Calculated properties

intermetallic FeCu₂Pt₂Pd₄ in #44 by DFT (r2SCAN) -> average distance from Cu to its 12 nearest neighbors 2.702 angstrom
intermetallic VCu₇Ru in #44 by DFT (r2SCAN) -> average distance from Cu to its 12 nearest neighbors 2.576 angstrom
intermetallic LaCu₂Au in #63 by DFT (r2SCAN) -> average distance from Cu to its 12 nearest neighbors 3.001 angstrom
CuIrRu8Ni6 in C2/m by DFT (r2SCAN) -> average distance from Cu to its 12 nearest neighbors 2.602 angstrom, average distance from Ir to its 12 nearest neighbors 2.600 angstrom